Calculated properties

## Cr2XeF10 (P-1, no. 2)
r2SCAN+U+rVV10 results
incompressibility: 23 GPa

## Ti2TeS2 (P21/m)
r²SCAN results
calculated electronic band gap: 0.00 eV

## V3Ni2N (P4132, no. 213)
r²SCAN results
density of electronic states at εF: 0.94 per eV per atom

## SrMgPt2Zn2 (P-3m1, no. 164)
r²SCAN results
stiffness coefficient c11: 147 GPa
stiffness coefficient c12: 94.1 GPa
stiffness coefficient c13: 43.5 GPa
stiffness coefficient c33: 94.2 GPa
stiffness coefficient c44: 27.4 GPa
stiffness coefficient c14: -1.2 GPa

## YFeB4 (Pbam, no. 55)
r²SCAN results
mean Bader charge on yttrium atoms: 1.78 e
mean Bader charge on iron atoms: 0.47 e
mean Bader charge on boron atoms: -0.56 e

## berthierite (FeSb2S4)
HSE06 results
calculated electronic band gap: 1.75 eV

## BaFeZnGa2 (P4/mmm)
r²SCAN results
reflection dip wavelength λ_dip: 560 nm
dip reflectance: 49 %

## La5Pt2N2 (Ima2, no. 46)
r2SCAN+rVV10 results
number of electrons in occupied 5d states per La atom: 1.8
centroid of the occupied La 5d PDOS (EF = 0): -2.42 eV
number of electrons in occupied 4f states per La atom: 0.2
centroid of the occupied La 4f PDOS (EF = 0): -2.38 eV
number of electrons in occupied 5d states per Pt atom: 8.9
centroid of the occupied Pt 5d PDOS (EF = 0): -3.30 eV

## YRhF7 (P21/c, no. 14)
r²SCAN results
stiffness coefficient c11: 101 GPa
stiffness coefficient c12: 29.1 GPa
stiffness coefficient c13: 46.5 GPa
stiffness coefficient c22: 71.8 GPa
stiffness coefficient c23: 45.0 GPa
stiffness coefficient c33: 104 GPa

## L12-ordered Mn3Ir
r²SCAN results
total DOS at the Fermi energy calculated with SOC: 0.38 per eV per atom
E_coh (SOC): 4.38 eV per atom

## Ca2Au5Sn (I4mm, no. 107)
r²SCAN results
enthalpy of formation: -0.51 eV per atom

## Sr5Ge3 (I4/mcm, no. 140)
r²SCAN results
mean Bader charge on strontium atoms: 1.27 e
mean Bader charge on germanium atoms: -2.11 e